DFT results

Task: estimate the HSE06 result for a neutral Ga interstitial (Gaᵢ) in hexagonal GaHf₂N in P6₃/mmc (32-atom cell).
Answer: density of states within about 0.4 eV of the Fermi energy 0.259 states/eV per atom

Q: What does mTASK give for a two-dimensional crystal of monoclinic ZnPSeS₂ in C2/m (2 layers)?
A: The EA is 2.8 eV.